Simulation summary

Ag2AlGaSe2Te2 in C2 by PBE (remark: doubtful: it includes the strain energy of another functional's geometry) → energy of mixing from AgAlSeTe and AgGaSeTe in the I212121 structure 0.949 meV/atom